Computed values

| Formula | Symmetry | Functional | Fröhlich αh | Large-polaron binding energy Ep (holes) [meV] | Total (electronic + ionic) dielectric constant used for polaron modeling | Mode-averaged longitudinal polar-optical phonon energy [meV] |
|---|---|---|---|---|---|---|
| BaS2 | No. 15 | r2SCAN+rVV10 | 3.85 | 97.8 | 9.2 | 24 |